First-principles data

## 180° domain wall on the (21-30) plane in wurtzite Al$_{0.417}$Ga$_{0.583}$N, IDB* wall with one kink per 2.5 unit cells, moving by kink propagation, one random alloy configuration with 216 sites
r²SCAN on r²SCAN+rVV10 geometries results
remark: not checked against measurements
DW energy: 350 mJ/m²

## a single Co adatom on bare θ-TaN(0001), ending in Ta
RPBE results
remark: the same calculation in r2SCAN+rVV10 missed its lab check on metal adatoms; functionals disagree on its spin
adsorption energy referenced to the isolated gas-phase atom (negative if bound): -4.430 eV

## gas-phase dissociation AlH2(OEt) → AlH2 + OEt
r²SCAN-D4//ωB97X-D3(BJ) results
remark: not checked against measurements; a structure keeps a stray imaginary mode
BDE at 0 K: 4.63 eV

## β-silicon nitride (P6$_{3}$/m, hexagonal), H–Ti defect pair ($\mathrm{H_{i}}$–$\mathrm{Ti_{Si}}$), charge -2, spin 1/2, about Cs symmetry, nucleus: Si with 4 N at 1.63 to 1.76 Å, 3.02 Å from the atom with the most spin, mean of 2 alike
PBEsol on HSE06 geometries results
remark: the isotropic part lacks core polarization
²⁹Si a$_{iso}$: -2.10 MHz
anisotropic ²⁹Si hyperfine constant b (A∥ = a + 2b): 0.87 MHz